Simulation summary

a-SiO2 with an OH site density of 4.1 sites/nm², reaction O-H* + SiH4 → O-SiH3* + H2, 1.45 nm² cell, gas at 10 Pa / transition-state theory on ωB97M-V//r2SCAN+rVV10 (remark: not checked against measurements; one patch of a glass that a learned potential made; the slab has a lower form) / base-10 logarithm of the product desorption rate constant in s⁻¹ at 250 °C: 12.3